{"formula": "HfV2O6", "sg": "Pbcn", "case": "gap: HSE06, wavelength: 589, thickness: 500", "xc": "r2SCAN+U with independent particles and HSE06's gap, at long wavelengths", "independent-particle refractive index in the long-wavelength limit": 2.42, "Δn(ω→0) in the IPA": 0.225}